* amorphous Ga-Zn-O with Ga:Zn = 2:1, O atom (bonded to 3 Ga; 2.88 Å from the defect) at an O vacancy holding one H (charge +1; as H on metal; the missing O was bonded to 3 Ga; nearest metals Ga at 1.8 Å, Ga at 2.0 Å, Ga at 2.3 Å, Ga at 3.3 Å and Zn at 3.4 Å): LAK on r2SCAN geometries (remark: such values missed their lab check; a learned potential made the glass) C_Q(¹⁷O) 5.91 MHz